With RPBE, we obtain for intergranular diffusion of Ge along the Σ5 (210)[001] symmetrical tilt boundary in fcc Al (remark: the same calculation in r2SCAN missed its lab check) a Ge–V pair migration energy along [001] (Al sites) of 0.40 eV, a Ge–V pair migration energy along [1-20] (Al sites) of 0.48 eV, an activation energy for migration of the Ge interstitial or interstitialcy along [001] of 0.30 eV and an activation energy for migration of the Ge interstitial or interstitialcy along [1-20] of 0.61 eV.